{"formula": "Na3CePr2S6", "sg": "C2/m", "xc": "DFT-HSE06", "remark": "4f levels left out", "computed energy band gap [eV]": 2.74}
{"formula": "C17H11Cl2N3Zn", "sg": "P-1", "xc": "DFT-HSE06", "computed energy band gap [eV]": 2.29}
{"formula": "Sc3PTe2", "sg": "C2/c", "xc": "DFT-HSE06", "computed energy band gap [eV]": 0.00}
{"formula": "Ca3B2N4", "sg": "Pnnm", "xc": "DFT-r2SCAN", "computed energy band gap [eV]": 2.91}
{"formula": "Cu2AuF6", "sg": "P-1", "xc": "DFT-HSE06", "computed energy band gap [eV]": 0.67}
{"formula": "In(NH3)(NH2)F2", "sg": "P21/c", "xc": "DFT-HSE06", "computed energy band gap [eV]": 5.32}
{"formula": "Rb2H2P2O6·2H2O", "sg": "P21/c", "xc": "DFT-HSE06", "computed energy band gap [eV]": 6.68}
{"formula": "K2ReF6", "sg": "P-3m1", "xc": "DFT-HSE06", "computed energy band gap [eV]": 4.10}